Computed values

According to rVV10, the P_S defect (site 1 of 2) in Ga8TeSe5S2 (P1) (site fraction 1/4) (remark: doubtful: the moment doesn't fit the electron count, so bands are partly filled on this k-mesh) has a calculated energy of the lowest unoccupied state relative to the highest occupied state of 0.000 eV. At the HSE06 hybrid DFT level, a neutral Si vacancy (site 3 of 7) in GeSi13 (P1) (42-atom cell) shows a calculated energy of the lowest unoccupied state relative to the highest occupied state of 0.000 eV. According to r2SCAN+D3(BJ)-ATM, the neutral Hg_Se defect (site 4 of 5) in Hg3Zn2Se5 (Cm) (30-site supercell) has a calculated energy of the lowest unoccupied state relative to the highest occupied state of 0.162 eV. At the r2SCAN meta-GGA level, the P_Sb defect (site 2 of 2) in CaSb (R3m) (site fraction 1/16) shows a calculated energy of the lowest unoccupied state relative to the highest occupied state of 0.000 eV. According to N12-SX, Cs2NaMnH6 (P-3m1) has a calculated energy of the lowest unoccupied state relative to the highest occupied state of 2.927 eV and a largest on-site spin moment of 1.916 Bohr magnetons. At the r2SCAN+SOC level, Cl substituting for Te in rock-salt SnTe (Fm-3m) (1 in 16) shows a calculated energy of the lowest unoccupied state relative to the highest occupied state of 0.000 eV. According to PBE0, the In_Cd defect in Cd2SnBr6 (C2/m) (site fraction 1/8) has a calculated energy of the lowest unoccupied state relative to the highest occupied state of 1.658 eV, a net μ_spin per cell of 1 Bohr magnetons and a largest on-site spin moment of 0.411 Bohr magnetons. At the HSE06 hybrid DFT level, Ca2In4O7N (P1) (middle one of the dopant pairs) shows a calculated energy of the lowest unoccupied state relative to the highest occupied state of 0.924 eV, a net μ_spin per cell of 2 Bohr magnetons and a largest on-site spin moment of 0.699 Bohr magnetons. According to r2SCAN+rVV10, the Cl_S defect (site 6 of 7) in Ag4CdGe2S7 (Cc) (site fraction 1/14) has a calculated energy of the lowest unoccupied state relative to the highest occupied state of 0.411 eV. At the DFT-LDA level, the Ga_Si defect (site 2 of 10) in GeSi10C (P3m1) (site fraction 1/40) shows a calculated energy of the lowest unoccupied state relative to the highest occupied state of 0.000 eV. At the r2SCAN meta-GGA level, Pb substituting for Ge in stannite Cu2CdGeSe4 (I-42m) (1 in 8) shows a calculated energy of the lowest unoccupied state relative to the highest occupied state of 0.000 eV. At the PBEsol+D3(BJ) level, Ga4P3Sb (P3m1) shows a calculated energy of the lowest unoccupied state relative to the highest occupied state of 0.000 eV. At the HSE06 hybrid DFT level, the Sb_Cd defect (site 2 of 2) in Cd2HgS3 (P63mc) (site fraction 1/12) shows a calculated energy of the lowest unoccupied state relative to the highest occupied state of 0.000 eV. According to HSE06+D3(BJ), the N_S defect in ZrSn2SSe5 (Cm) (dopant: N, 25%) has a calculated energy of the lowest unoccupied state relative to the highest occupied state of 0.000 eV. According to PBEsol+D3(BJ), the In_Ga defect (site 1 of 3) in Ga3As2Sb (P21) (site fraction 1/12) has a calculated energy of the lowest unoccupied state relative to the highest occupied state of 0.000 eV. According to HSE06 hybrid DFT, Ta substituting for Cu in stannite Cu2HgSnSe4 (I-42m) (1 in 8) has a calculated energy of the lowest unoccupied state relative to the highest occupied state of 0.000 eV.